Calculated properties

Q: What does HSE06 give for TaFeO4 (space group I-4m2) ((001) in-plane biaxial strain of -2.4%)?
A: The distance from tantalum to the furthest atom in its first coordination sphere is 2.009 angstrom and the out-of-plane strain normal to (001) is 3.640 %.

Q: What does r2SCAN give for AuTa4 (space group Fmmm) ((010) in-plane biaxial strain of -3%)?
A: The distance from tantalum to the furthest atom in its first coordination sphere is 3.329 angstrom and the out-of-plane strain normal to (010) is 3.423 %.

Task: estimate the r2SCAN result for Co4ZrTaSi4 (space group Cmmm) (+1.6% biaxial strain in the (001) plane).
Answer: distance from tantalum to the furthest atom in its first coordination sphere 3.050 angstrom and out-of-plane strain normal to (001) -0.821 %

Task: estimate the r2SCAN result for Pd2Ta (space group Immm) (uniaxial strain ∥ [001]: -1.5%).
Answer: distance from tantalum to the furthest atom in its first coordination sphere 2.872 angstrom and strain averaged over the two transverse directions 0.465 %